{"compound": "diffusion of the Si vacancy along the coincidence interface of Si-terminated NiSi2(111) with Si-terminated 3C-SiC(111)", "system": "9:13 surface unit cells, twist angle 13.9°, in-plane strain in SiC of 2.9% and 2.9%", "method": "RPBE", "remark": "the same calculation in r2SCAN missed its lab check; an idealized interface", "migration energy along [-101] [eV]": 1.10, "migration energy along [1-21] [eV]": 1.10, "lowest-direction migration energy relative to bulk [eV]": -0.10, "migration barrier in the easiest direction minus the bulk's, plus the segregation energy [eV]": -0.04}
{"compound": "isolated Y⁰–Cd⁰ atom pair", "system": "lowest potential curve found, separated-atom asymptote set to zero", "method": "scalar-relativistic r²SCAN", "remark": "not checked against measurements", "E_int at R = 0.3 Å [eV]": 11038.3, "E_int at R = 0.35 Å [eV]": 7563.2, "E_int at R = 0.4 Å [eV]": 5284.7, "E_int at R = 0.45 Å [eV]": 3731.9, "E_int at R = 0.5 Å [eV]": 2722.3, "E_int at R = 0.6 Å [eV]": 1561.7}
{"compound": "amorphous In-Zn-O with In:Zn = 1:3", "system": "O atom (neighbours Zn at 1.88 Å (which has 4 O), Zn at 2.02 Å (5 O), Zn at 2.06 Å (4 O), In at 2.32 Å (4 O); 3.4 Å from the defect) at an O vacancy (charge 0; the missing O was bonded to 1 In and 3 Zn; nearest metals Zn at 1.7 Å, In at 1.9 Å, Zn at 1.9 Å, Zn at 2.2 Å and Zn at 3.0 Å)", "method": "LAK with a full core hole on r²SCAN geometries", "remark": "such values missed their lab check; a learned potential made the glass; it may ionize in a larger cell", "O K-edge absorption onset shift relative to the same atom without the defect [eV]": 0.01, "defect-induced shift of the same atom's O K-edge absorption centroid [eV]": 0.14}
{"compound": "quartz (silica)", "space_group": "P3_221", "system": "C(Si)-V(O), charge -2, C1 symmetry, local vibrational mode: the only one, mostly of atoms other than the defect's C, in a phonon gap", "method": "PBEsol at r²SCAN's lattice", "remark": "its lab check passed, but had no case like this; the structure may be metastable in r2SCAN", "harmonic vibrational frequency [1/cm]": 942}
{"compound": "a-InGaZnO (In:Ga:Zn = 1:4:1)", "system": "O atom (neighbours Zn at 1.94 Å (which has 4 O), In at 2.04 Å (5 O), In at 2.11 Å (6 O); 2.64 Å from the defect) at interstitial H (charge -1; as H on metal; nearest metals Ga at 1.6 Å, Ga at 2.9 Å, Ga at 3.1 Å, In at 3.2 Å and In at 3.2 Å)", "method": "LAK ΔSCF on r²SCAN geometries", "remark": "not checked against measurements; a learned potential made the glass; usually not the lowest form at this charge; includes a lasting rearrangement of the glass; without the cell's charged background, about 0.2 eV higher per unit of positive charge", "O 1s binding energy relative to the average for oxygen in the defect-free film [eV]": -0.81}
{"compound": "the gas-phase dissociative electron attachment e⁻ + AlBrI2 → AlI2⁻ + Br", "method": "PBE0-D3(BJ)//ωB97X-D3(BJ)", "remark": "not checked against measurements", "thermodynamic threshold energy at 0 K [eV]": 1.48}
{"compound": "Si(OEt)4 adsorbed on Ru(0001), with a quarter layer of O in hcp hollows (2×2)", "system": "molecular adsorption, coverage 0.99 nm⁻²", "method": "vdW-DF2", "remark": "not checked against measurements", "E_ad (negative values indicate attraction to the surface) [eV]": -1.00}
{"compound": "gas-phase Co(CO)2(NO)(NH3) fragmentation yielding Co(CO)2(NO) and NH3", "method": "ωB97M-V//ωB97X-D3(BJ)", "remark": "not checked against measurements; spin-contaminated", "BDE at 0 K [eV]": 0.91}
{"compound": "reaction Zn(C2H5)(hfac)* → Zn(hfac)* + C2H5* on Rh(111)", "system": "hfac: hexafluoroacetylacetonate", "method": "rev-vdW-DF2", "remark": "this method missed its lab check", "activation energy from the adsorbed reactant [eV]": 0.13, "transition-state energy relative to the gas-phase reactant [eV]": -2.44}
{"compound": "R3m InGaZnO4 with Sc substituted for 6.25% of the In atoms (7.7×10²⁰ cm⁻³)", "system": "layered Ga/Zn ordering, periodically repeated neutral impurities, r2SCAN lattice of the pure host crystal, spin-orbit coupling not included", "method": "r²SCAN", "remark": "not checked against measurements", "energy shift of the top of the valence band on doping, with the cores of the host atoms lined up [eV]": -0.001, "valence-band-edge spectral weight after doping [%]": 100, "Sc character at the top of the valence band [%]": 0.0, "doping-induced conduction band edge shift (aligned at the host cores) [eV]": 0.071, "spectral weight retained by the conduction band edge [%]": 99, "percentage contribution of scandium to the conduction band minimum (CBM) [%]": 0.5}
{"compound": "asymmetric 104° (2 -3 5)/(-1 0 -1) GB in MnP-type NiSi with interstitial O", "system": "stability rank 49 (of 156 sites, from the most stable down) by ML interatomic potential, 0.79 solute atoms per nm² of area", "method": "LAK + Landauer transport", "remark": "the same calculation in r2SCAN missed its lab check on pure metals' clean boundaries; may depend on the cell's size; may not be converged", "additional specific resistance due to the solute [fΩ m²]": 0.080, "area-normalized resistance [fΩ m²]": 2.09, "R̄ (incident from (2 -3 5) grain) [%]": 53.8, "R̄ (incident from (-1 0 -1) grain) [%]": 57.0, "conductance per area from the Landauer formula [×10¹⁵ S/m²]": 0.2652}
{"compound": "the reaction Ta(NH3)Cl5* → Ta(NH2)Cl5* + H* on N-terminated ε-TaN(10-11)", "method": "RPBE//rev-vdW-DF2", "remark": "this method puts whole depositions too far uphill", "reaction energy at infinite separation of the adsorbed species [eV]": 0.09}